DFT results

ωB97X-D3(BJ) predicts that the gas-phase reaction WF6 + Si(NH2)(OSiH3)3 → W(NH2)F5 + SiF(OSiH3)3 (second reactant: a molecular model of an amino group on oxide; surface modeled: silicon oxynitride) has a W-F distance (reacting bond in the first reactant) of 1.84 Å, a W-F Mayer bond order (reacting bond in the first reactant) of 1.09, a Hirshfeld charge on the W in the first reactant of 0.99 e, a Si-N distance (reacting bond in the second reactant) of 1.70 Å, a Si-N Mayer bond order (reacting bond in the second reactant) of 1.31 and a Hirshfeld charge on the Si at the reaction site in the second reactant of 0.58 e.

ωB97X-D3(BJ) gives the transition state of the gas-phase ligand exchange W(CH3)3F3 + Al(CH3)3 → W(CH3)4F2 + Al(CH3)2F (singlet path, step 2 of 2) a W-F distance (bond that the reaction breaks) of 2.39 Å, a W-F Mayer bond order (bond that the reaction breaks) of 0.18, a Al-C distance (bond that the reaction breaks) of 2.76 Å, a Al-C Mayer bond order (bond that the reaction breaks) of 0.13, a W-C distance (bond that the reaction forms) of 2.21 Å and a W-C Mayer bond order (bond that the reaction forms) of 0.93.

ωB97X-V predicts that the product complex for the gas-phase ligand-exchange reaction WO(CH3)F3 + Al(CH3)3 → WO(CH3)2F2 + Al(CH3)2F (calculated as a singlet) has a W-F distance (bond that the reaction breaks) of 2.20 Å, a W-F Mayer bond order (bond that the reaction breaks) of 0.33, a Al-C distance (bond that the reaction breaks) of 3.37 Å, a Al-C Mayer bond order (bond that the reaction breaks) of 0.00, a W-C distance (bond that the reaction forms) of 2.12 Å and a W-C Mayer bond order (bond that the reaction forms) of 1.10.

ωB97X-D3(BJ) gives the WOF4 + H2O2 → WO(OOH)F3 + HF protolysis transition state in the gas phase (reaction path with spin multiplicity 1) a W-F distance (breaking bond) of 2.20 Å, a W-F Mayer bond order (breaking bond) of 0.40, a H-O distance (breaking bond) of 1.21 Å, a H-O Mayer bond order (breaking bond) of 0.48, a W-O distance (forming bond) of 2.10 Å and a W-O Mayer bond order (forming bond) of 0.65.

ωB97X-D3(BJ) gives the W(OH)3F3 + H2O → W(OH)4F2 + HF protolysis transition state in the gas phase (reaction path with spin multiplicity 1) a W-F distance (breaking bond) of 2.53 Å, a W-F Mayer bond order (breaking bond) of 0.24, a H-O distance (breaking bond) of 1.48 Å, a H-O Mayer bond order (breaking bond) of 0.19, a W-O distance (forming bond) of 2.04 Å and a W-O Mayer bond order (forming bond) of 0.81.

ωB97X-D3(BJ) predicts that the gas-phase protolysis WF6 + HBr → WBrF5 + HF has a W-F distance (reacting bond in the first reactant) of 1.84 Å, a W-F Mayer bond order (reacting bond in the first reactant) of 1.09, a Hirshfeld charge on the W in the first reactant of 0.99 e, a H-Br distance (reacting bond in the second reactant) of 1.42 Å and a H-Br Mayer bond order (reacting bond in the second reactant) of 0.99.